formula & system & theory & remark & segregation energy from its most stable site in bulk Mo (negative if bound) [eV] \\
\hline
bcc Mo Σ23 asymmetric GB (40.5°, (5 $\bar{1}$4 3)/($\bar{5}$ $\bar{1}$3 6)) with an interstitial O atom & site ranked 45 of 86 from the most stable by a learned potential, 0.66 solute atoms per nm² & r2SCAN & not checked against measurements & -1.67 \\